When Ti$_6$AlSn [P-3m1, No. 164] (2/2 SL) is calculated with r2SCAN+SOC, the electronic density of states near the Fermi level (within about 0.4 eV) is 0.970 states/eV per atom.

We ran TPSS on Ti6NiPt [Pm-3] (1 + 1 superlattice) and found that its electronic density of states near the Fermi level (within about 0.4 eV) is 1.282 states/eV per atom.